| formula | system | method | remark | charge state stable throughout the band gap of Al0.25Ga0.75N [e] |
|---|---|---|---|---|
| O vacancy with added F near the interface of Al2O3 on Al0.25Ga0.75N(0001) | Ga-face (0001) Al0.25Ga0.75N/a-Al2O3 interface 1, 0.8 Å into the Al2O3 | HISS | one site in one model; shallow levels aren't counted | 1 |